## hexagonal ordered Ta₀.₅Nb₀.₅Pd₃ (space group P6̄m2, #187), biaxially strained by +2% in the (112̄0) plane
r²SCAN results
cell volume per atom: 15.7 Å³/atom